{"formula": "Pt2Si3", "sg": "P63/mmc, hexagonal", "xc": "r²SCAN", "formation energy per atom [eV/atom]": -0.54}